At the HISS level, the point defect Nᵢ in m-hafnium(IV) oxide (spin state with total moment 0 μB for defect charge +1 and 1 μB for defect charge 0, metastable form of the defect at charge +1) (remark: a lower electronic state was found; the host also self-traps holes; such values missed their lab check) shows a vertical emission energy for radiative capture of a hole by the defect in charge state 0 of 0.52 eV. According to HISS, the point defect Hg_Zr in monoclinic zirconium(IV) oxide (N↑ − N↓ equivalent to 1 μB at q = -1 and 0 μB at q = -2) (remark: one charge is never the lowest (negative U); such values missed their lab check) has a vertical optical emission energy, conduction band to defect, charge -1 before capture of 3.18 eV and a vertical electron photoionization energy of the defect in charge state -2 of 5.35 eV. At the DD-r2SCAN level, the B_Si–V_O complex in alpha-quartz silicon(IV) oxide (N↑ − N↓ equivalent to 1 μB at q = 0 and 0 μB at q = -1) (remark: the pair isn't bound at some charges; such values missed their lab check) shows a vertical optical emission energy, conduction band to defect, charge 0 before capture of 1.49 eV, a vertical electron photoionization energy of the defect in charge state -1 of 6.64 eV, a vertical emission energy for radiative capture of a hole by the defect in charge state -1 of 3.94 eV and a vertical photoionization energy for hole emission from charge state 0 of 9.09 eV. At the DD-r2SCAN level, interstitial C in β-Si3N4 in P63/m (net spin 1 μB at charge -1 and 0 μB at charge -2, in a metastable form at charge -1) (remark: such values missed their lab check) shows a vertical optical emission energy, conduction band to defect, charge -1 before capture of 1.90 eV, a vertical electron photoionization energy of the defect in charge state -2 of 4.80 eV, a vertical emission energy for radiative capture of a hole by the defect in charge state -2 of 2.15 eV and a vertical photoionization energy for hole emission from charge state -1 of 5.05 eV. According to DD-r2SCAN, the point defect Br_O in alpha-aluminum(III) oxide (spin state with total moment 1 μB for defect charge +4 and 2 μB for defect charge +3, metastable form of the defect at charge +3) (remark: it has rearranged away from the named sites; one charge is never the lowest (negative U); the spin is unsure; an unsure charge correction; such values missed their lab check) has a vertical optical emission energy, conduction band to defect, charge +4 before capture of 5.35 eV and a vertical photoionization energy for hole emission from charge state +4 of 4.80 eV. According to DD-r2SCAN, the point defect Ga_In in bixbyite diindium trioxide in Ia-3 (6-coordinate In site, mean In–O bond length 2.18 Å, spin-only moments 1 μB (charge +1) and 0 μB (charge 0)) (remark: such values missed their lab check) has a vertical optical emission energy, conduction band to defect, charge +1 before capture of 1.39 eV. According to HSE06 hybrid DFT, the point defect Ga_Si in 4H-carborundum (hexagonal Si site, spin moment 1 μB in charge state 0 and 0 μB in charge state -1) (remark: such energies were too low in their lab check) has a vertical optical emission energy, conduction band to defect, charge 0 before capture of 2.62 eV, a vertical electron photoionization energy of the defect in charge state -1 of 3.08 eV, a vertical emission energy for radiative capture of a hole by the defect in charge state -1 of 0.06 eV and a vertical photoionization energy for hole emission from charge state 0 of 0.52 eV. According to DD-r2SCAN, Hg on Ga's site in beta-Ga2O3 in C2/m (on the Ga site with 6 O neighbours at a mean 2.00 Å, net spin 2 μB at charge +1 and 1 μB at charge 0) (remark: the host also self-traps holes; such values missed their lab check) has a vertical emission energy for radiative capture of a hole by the defect in charge state 0 of 0.86 eV and a vertical photoionization energy for hole emission from charge state +1 of 2.63 eV. At the HISS level, interstitial Mo in wurtzite GaN in P63mc (net spin 2 μB at charge +2 and 1 μB at charge +1) (remark: such values missed their lab check) shows a vertical optical emission energy, conduction band to defect, charge +2 before capture of 0.48 eV, a vertical electron photoionization energy of the defect in charge state +1 of 1.93 eV, a vertical emission energy for radiative capture of a hole by the defect in charge state +1 of 2.13 eV and a vertical photoionization energy for hole emission from charge state +2 of 3.58 eV. At the HSE06 hybrid DFT level, the C_Si–Zn_Si complex in c-elemental silicon (N↑ − N↓ equivalent to 1 μB at q = -1 and 0 μB at q = -2) (remark: such energies were too low in their lab check) shows a vertical optical emission energy, conduction band to defect, charge -1 before capture of 0.30 eV, a vertical electron photoionization energy of the defect in charge state -2 of 0.62 eV, a vertical emission energy for radiative capture of a hole by the defect in charge state -2 of 0.52 eV and a vertical photoionization energy for hole emission from charge state -1 of 0.84 eV. According to r2SCAN meta-GGA, interstitial F in InGaZnO4 in P2/m (with its cations ordered, net spin 2 μB at charge +1 and 1 μB at charge 0, in a metastable form at charge 0) (remark: the same atoms are lower as another defect; one charge would lose its carrier to a band; such energies were too low in their lab check) has a vertical optical emission energy, conduction band to defect, charge +1 before capture of 1.56 eV and a vertical photoionization energy for hole emission from charge state +1 of 0.23 eV. According to r2SCAN meta-GGA, N on O's site in wurtzite ZnO in P63mc (net spin 1 μB at charge 0 and 0 μB at charge -1) (remark: this level is far from its measurements; such energies were too low in their lab check) has a vertical optical emission energy, conduction band to defect, charge 0 before capture of 0.08 eV, a vertical electron photoionization energy of the defect in charge state -1 of 1.04 eV, a vertical emission energy for radiative capture of a hole by the defect in charge state -1 of 0.22 eV and a vertical photoionization energy for hole emission from charge state 0 of 1.18 eV.